Simulation summary

[DFT-PBEsol] Pt4Ni2GeSi2 (Pm), Sb substituting for Si (site 2 of 2), 1 in 8: substitution energy = 2.04 eV
[DFT-PBEsol] Mo3Ta3W2 (R-3m), Nb substituting for Ta (Nb(Ta)), site fraction 1/12: substitution energy = 0.13 eV
[r2SCAN+SOC] C6CrMo3Ta2 (P3m1), Si substituting for C (Si(C)) (site 1 of 6), site fraction 1/24 (remark: doubtful: it includes the strain energy of another functional's geometry): substitution energy = 3.04 eV
[DFT-PBEsol] Al2BeN4Si (I-42m), Ga substituting for Al (Ga(Al)), site fraction 1/16: substitution energy = 1.77 eV
[DFT-PBEsol] Al2CoRu (P4mm), Fe substituting for Co (Fe(Co)) (site 3 of 3), site fraction 1/12: substitution energy = 0.52 eV
[DFT (r2SCAN)] PtRu (P4/nmm), Ni substituting for Pt (Ni(Pt)), site fraction 1/16: substitution energy = 0.28 eV
[SG4] AuGe2Zr (P4/mmm), Pd substituting for Au (Pd(Au)), site fraction 1/8 (remark: doubtful: it includes the strain energy of another functional's geometry): substitution energy = -0.71 eV
[hybrid DFT (HSE06)] CoGe2Ni7Si2 (Pm), Fe substituting for Ni (Fe(Ni)) (next to 1 Co, 1 Ge, 7 Ni and 4 Si), site fraction 1/14: substitution energy = 2.14 eV
[r2SCAN+SOC] PSSe2Y4 (P2/m), Br substituting for S (Br(S)), site fraction 1/4 (remark: doubtful: it includes the strain energy of another functional's geometry): substitution energy = 2.41 eV
[DFT (r2SCAN)] K2NiF4-type C2S, Ir substituting for Ca (Ir(Ca)), site fraction 1/10: substitution energy = 9.10 eV
[DFT-PBEsol] bixbyite yttrium(III) oxide, Ba substituting for Y (Ba(Y)) (site 1 of 2), site fraction 1/16: substitution energy = 5.27 eV
[DFT-PBEsol] CoC4N6 (Pnnm), Fe substituting for Co, 1 in 4: substitution energy = -0.52 eV